* Ga-Zn-O in the amorphous phase (Ga:Zn at. ratio 2:1), Zn atom (bonded to 5 O; to 4 O without the defect; 3.35 Å from the defect) at an O vacancy (charge +2; the missing O was bonded to 3 Ga; nearest metals Ga at 1.7 Å, Ga at 1.9 Å, Ga at 2.5 Å, Ga at 3.3 Å and Zn at 3.3 Å): LAK on r2SCAN geometries (remark: such values missed their lab check; a learned potential made the glass; includes a lasting rearrangement of the glass) zinc-67 quadrupolar coupling C_Q -14.9 MHz